DFT results

crystal; symmetry; case; theory; mean atomic volume [A^3/atom]
MoTcCl7; C2/m; -; r²SCAN+rVV10; 23.7
Nb3CuGa2; Cmcm; no spin; DFT-r2SCAN; 16.0
LuCu3; Cmcm; no spin; DFT-PBE; 15.8
ScNi2Ge2; I4/mmm; -; DFT-r2SCAN; 14.9